Calculated properties

Within transition-state theory on r2SCAN+rVV10, the reaction O-H* + Hf(NMe2)4 → O-Hf(NMe2)3* + HNMe2 (Hf(NMe2)4 = tetrakis(dimethylamido)hafnium) at a full inhibitor layer of benzoic acid (bound by PhCOOH + OH* → C7H5O2* + H2O; 5.0 per nm²), less one molecule per cell, on amorphous HfO2 with 6.7 OH per nm² (1.19 nm² cell, gas at 10 Pa) (remark: not checked against measurements; a higher saddle may lie on the way; a surface atom is drawn up, over an unknown barrier; an unconfirmed saddle; one patch of a glass that a learned potential made; the inhibitors move aside, over an unknown barrier; with estimated vibrations) is found to have a log10 of the prefactor of the reaction from the adsorbed state in s⁻¹ (250 °C) of 9.9 and a log10 of the rate constant of the reaction from the adsorbed state in s⁻¹ (250 °C) of -15.1.

The reaction O-[C3H9Si]* + Si(NCO)4 → O-Si(NCO)3* + [C3H9Si]NCO at a full inhibitor layer of (dimethylamino)trimethylsilane (bound by SiMe3(NMe2) + H* → SiC3H9* + C2H7N; 2.8 per nm²) on amorphous SiO2 with 4.1×10¹⁴ OH/cm² (1.45 nm² cell, gas at 10 Pa) was studied in transition-state theory on ωB97M-V//r2SCAN+rVV10 (remark: not checked against measurements; an unconfirmed saddle; one patch of a glass that a learned potential made; the slab has a lower form; with estimated vibrations), where its Arrhenius activation energy of the reaction from the adsorbed state (250 °C) equals 2.37 eV, its log10 of the rate constant of the reaction from the adsorbed state in s⁻¹ (250 °C) equals -12.8, its log10 of the reverse rate constant in s⁻¹ (250 °C) equals -10.7 and its log10 of the reaction probability per collision (250 °C) equals -23.2.

The reaction [C7H8N]* + Ru(EtCp)2 → EtCp* + [C7H8N]Ru(EtCp) (Ru(EtCp)2 = bis(ethylcyclopentadienyl)ruthenium) at a full inhibitor layer of p-toluidine (bound by toluidine → C7H8N* + ½ H2; 5.6 per nm²) on pristine TiN(100) (1.78 nm² cell, gas at 10 Pa) was studied in transition-state theory on r2SCAN+rVV10 (remark: not checked against measurements; a surface atom is drawn up, over an unknown barrier; an inhibitor lifts off the surface, over an unknown barrier; from a constrained structure, not a true saddle; its electronic state is in doubt; with estimated vibrations), where its log10 of the prefactor of the reaction from the adsorbed state in s⁻¹ (250 °C) equals 13.5 and its log10 of the rate constant of the reaction from the adsorbed state in s⁻¹ (250 °C) equals -69.0.